Simulation summary

PBEsol run on K3BrI2 in Imm2 finished: formation energy = -1.58 eV per atom